interstitial B at the Σ9 (221)[1-10] symmetric tilt grain boundary in fluorite CoSi2, solute concentration at the boundary of 1 atom/1.27 nm²
functional: DFT (r2SCAN)
remark: not checked against measurements
solute-induced change in the work of separation per solute atom in the Rice-Wang model, lowest-energy site on either fracture surface (negative = embrittling): -0.44 eV
work of separation with solute minus that without, per area (solute at the most stable site of either fracture surface): -0.06 J m⁻²
solute segregation energy to the free surface of CoSi2, interstitial bulk reference, most favourable site on either fracture surface (negative favours segregation): -1.89 eV

Sc-substituted AlN in the layered hexagonal phase, kept flat, with Sc at 33.3% cation-site occupancy, Al32Sc16N48 SQS supercell, one configuration, coherent with wurtzite (0001) at +3% biaxial strain
functional: DFT-PBEsol
remark: not checked against measurements
a: 3.366 Å
lattice constant c: 4.340 Å

O at the coincidence interface of Ru(0001) with bcc Ta(110), one solute atom per 0.76 nm², matched at 6:5 surface cells, rotated by 19.5°, Ta strained by 0.2% and -1.8%
functional: DFT (r2SCAN)
remark: not checked against measurements; an idealized interface, with no sites tried inside the Ta; the conductor would break within itself first
free-surface segregation energy from an interstitial site in bulk Ru (negative if bound) (solute on the Ta fracture surface): -6.41 eV

reaction Cu(hfac)2* → Cu(hfac)* + hfac* on Al-terminated θ-CuAl2(001) precovered with 15.9 Al per nm², 1.83 nm² cell, hfac: hexafluoroacetylacetonate
functional: harmonic transition-state theory on optB88-vdW//rev-vdW-DF2
remark: the same calculation in rev-vdW-DF2 missed its lab check on clean surfaces' barriers; it may split as it lands; may be too fast, as any rise to the separated fragments isn't counted
log10(k_f/s⁻¹) at 200 °C: 11.5
log10(k_f/s⁻¹) at 300 °C: 11.6
log10(k_f/s⁻¹) at 400 °C: 11.6

amorphous In-Ga-Zn oxide (In:Ga:Zn = 1:1:4), O atom (neighbours Ga at 1.82 Å (which has 4 O), Zn at 1.92 Å (4 O), In at 2.15 Å (4 O); 2.68 Å from the defect) at an O vacancy (charge +2; the missing O was bonded to 2 Ga and 1 Zn; nearest metals Zn at 2.6 Å, Ga at 3.0 Å, Zn at 3.1 Å, Ga at 3.1 Å and In at 3.1 Å)
functional: r2SCAN ΔSCF
remark: not checked against measurements; a learned potential made the glass; includes a lasting rearrangement of the glass; without the cell's charged background, about 0.2 eV higher per unit of positive charge
XPS chemical shift ΔE_b of the O 1s level relative to its mean in the defect-free film: 0.21 eV

neutral Fe atom interacting with a neutral Xe atom in vacuum, lowest-energy electronic solution found, head-on encounter, energy as E_CM
functional: scalar-relativistic PBE0
remark: not checked against measurements
r_min at 1000 eV: 0.622 Å
r_min at 3000 eV: 0.4473 Å

β-Si3N4(0001) slab carrying 6.0 OH and 6.0 NH surface groups per nm², HfCl4 adsorbed on a full inhibitor layer of bis(dimethylamino)dimethylsilane (bound by SiMe2(NMe2)2 + H* → SiC4H12N* + C2H7N; 2.0 per nm²), less one molecule per cell,, 1.50 nm² surface unit cell
functional: transition-state theory on optB88-vdW//r2SCAN+rVV10
remark: not checked against measurements; the slab has a lower form; with estimated vibrations
E_a(molecular desorption, 250 °C) in the Arrhenius rate law: 1.74 eV
common logarithm of k_des in s⁻¹ for the molecularly adsorbed species leaving intact at 150 °C: -2.6
common logarithm of k_des in s⁻¹ for the molecularly adsorbed species leaving intact at 250 °C: 1.3
common logarithm of k_des in s⁻¹ for the molecularly adsorbed species leaving intact at 350 °C: 4.0

asymmetric 35.4° grain boundary (1 -4 1)/(-11 -4 5) (Σ27) in fcc Al
functional: DFT (r2SCAN)
remark: not checked against measurements
grain boundary energy per unit area: 0.7 J m⁻²

isolated O adatom on an unsupported TiS3 monolayer
functional: hybrid DFT (HSE06)
remark: the same atoms are lower as another defect; not checked against measurements
binding energy of the free neutral atom to the sheet (positive if bound): 2.89 eV

gas-phase dissociative ionization e⁻ + CH2=CMeCOOMe → CH3OC(O)CCH2⁺ (rearranged) + CH3 + 2 e⁻, parent molecule: methyl methacrylate
functional: r2SCAN-D4//ωB97X-D3(BJ)
thermodynamic threshold energy at 0 K: 12.11 eV

monoclinic ZrO2 (P21/c, #14), aluminum atom occupying a zirconium lattice site, total magnetic moment 1 μB for q = 0 and 0 μB for q = -1
functional: hybrid DFT (HSE06)
remark: the same atoms are lower as another defect; such barriers missed their lab check, and real ones can be far lower
classical e⁻ capture barrier (CCD curve crossing, q_initial = 0): 1.99 eV

the gas-phase dissociative ionization e⁻ + TiCpH → TiH⁺ + Cp + 2 e⁻
functional: PBE0-D3(BJ)//ωB97X-D3(BJ)
remark: not checked against measurements
thermodynamic threshold energy at 0 K: 10.96 eV

InGaZnO4 (amorphous, quench rate = 270 K/ps), O atom (bonded to 1 In and 2 Zn; 3.81 Å from the defect) at interstitial H (charge -1; as a hydroxyl; nearest metals Zn at 2.4 Å, Ga at 2.4 Å, Ga at 2.5 Å, In at 2.7 Å and Zn at 2.7 Å)
functional: LAK on r2SCAN geometries
remark: such values missed their lab check; a learned potential made the glass; the structure isn't a minimum in HSE06; it may ionize in a larger cell; metals trap two of the electrons, and in HSE06 such forms are almost never as stable as charge +1; the sign means little, as η is near 1
electric quadrupole coupling constant C_Q of the O-17 nucleus: -3.95 MHz

indium zinc oxide (amorphous, 1 In per 3 Zn), Zn atom (bonded to 4 O; 3.23 Å from the defect) at interstitial H (charge -1; as H on metal; nearest metals Zn at 1.7 Å, Zn at 1.7 Å, Zn at 2.6 Å, In at 3.0 Å and Zn at 3.1 Å)
functional: DFT (r2SCAN)
remark: not checked against measurements; a learned potential made the glass; usually not the lowest form at this charge; includes a lasting rearrangement of the glass; without the cell's charged background, about 0.2 eV higher per unit of positive charge; with the core hole its sign may differ
initial-state chemical shift of the Zn 1s binding energy from its mean in the defect-free film: -0.05 eV
initial-state zinc 1s core-electron binding energy minus that of the same atom without the defect: 0.27 eV

bare Mo(110), reaction Ru(tmm)(CO)3 → Ru(tmm)(CO)3* (between the inhibitors; Ru(tmm)(CO)3 = tricarbonyl(trimethylenemethane)ruthenium) at a full inhibitor layer of (dimethylamino)trimethylsilane (bound by SiMe3(NMe2) → SiC5H14N* + ½ H2; 2.0 per nm²), 1.54 nm² cell, gas at 10 Pa
functional: transition-state theory on optB88-vdW//r2SCAN+rVV10
remark: not checked against measurements; from a constrained structure, not a true saddle; the inhibitors move aside, over an unknown barrier; the top may be a constrained point on the way into the layer; with estimated vibrations
lg(k_rev/s⁻¹), T = 250 °C: -28.7
log10 of the reactive sticking coefficient at 250 °C: -7.9

electron-attachment-induced fragmentation of vapor-phase MoOCl(OH) into MoCl(OH)⁻ and neutral O
functional: r2SCAN-D4//ωB97X-D3(BJ)
remark: not checked against measurements
thermodynamic threshold energy at 0 K: 5.36 eV

a free-standing (101) film of 4 cation layers cut from rutile (P42/mnm) SnO2, bare
functional: r2SCAN+rVV10
remark: not checked against measurements
effective co-ordination number of cation layer 1, counting inwards from each face and averaging the two: 4.8
effective co-ordination number of cation layer 2, counting inwards from each face and averaging the two: 6.0

clean InP(110) with adsorbed SiH4, associative (non-dissociative) adsorption at 0.68 nm⁻²
functional: RPBE-D3//r2SCAN+rVV10
remark: the same calculation in r2SCAN+rVV10 missed its lab check
energy of adsorption, negative when adsorption is favorable: -0.26 eV

gas-phase electron-impact dissociative ionization NbO2Cl + e⁻ → Cl⁺ + NbO2 + 2e⁻
functional: B2GP-PLYP-D3(BJ)//ωB97X-D3(BJ)
remark: not checked against measurements
thermodynamic threshold energy at 0 K: 17.57 eV

bond scission of adsorbed RuI3 that gives RuI2* and I* on ruthenium (0001)
functional: rev-vdW-DF2
remark: this method missed its lab check
activation barrier relative to the adsorbed reactant: 0.13 eV

CsCl-type LuPd (Pm-3m, #221)
functional: r2SCAN + Boltzmann transport with electron-phonon scattering
remark: this method missed its lab check on Hall coefficients for a constant mean free path
ordinary Hall effect (OHE) coefficient at 295 K (weak field, negative for electrons): -0.662 ×10⁻¹⁰ m³/C
μ_Hall (T = 295 K, e-ph scattering only): 8.5 cm² V⁻¹ s⁻¹

gas-phase dissociation MoCpMe(CO)⁻ → MoMe(CO)⁻ + Cp
functional: ωB97M-V//ωB97X-D3(BJ)
remark: not checked against measurements; a ground state's spin is unsure
dissociation energy (T = 0 K): 4.27 eV

neutral Mg atom interacting with a neutral Xe atom in vacuum, state: lowest found, ratio: interaction energy / unscreened nuclear repulsion energy
functional: scalar-relativistic r2SCAN
remark: not checked against measurements
screening function Φ(R = 1.1 Å): 0.00997
screening function Φ(R = 1.2 Å): 0.00781
screening function Φ(R = 1.3 Å): 0.00618
screening function Φ(R = 1.4 Å): 0.00490
screening function Φ(R = 1.5 Å): 0.00386
screening function Φ(R = 1.6 Å): 0.00303

Cu (Fm-3m, #225), pair of substitutional Cl and S atoms on the Cu sublattice, supercell with 108 lattice sites
functional: PBEsol on rescaled r2SCAN geometries
remark: not checked against measurements; the two sharing one site, which wasn't tried, may be lower; the interaction reaches far, so further shells and periodic images may matter; only an order of magnitude, with no vibrational entropy
log₁₀ K_eq for the pairing reaction X + Y ⇌ XY at 100 °C (dilute limit, concentrations normalized per host atom): 6.6
log₁₀ K_eq for the pairing reaction X + Y ⇌ XY at 400 °C (dilute limit, concentrations normalized per host atom): 4.2